| Compound | Space group | Method | Remark | Electronic permittivity | Refractive index | Birefringence | Reflectance below the gap | Electronic polarisability [Å³ per formula unit] | Highest polar longitudinal frequency [cm-1] |
|---|---|---|---|---|---|---|---|---|---|
| La3As2O7Cl | P4_2/mnm | r2SCAN | has imaginary modes | 3.62 | 1.90 | 0.016 | 0.097 | 26.5 | 779 |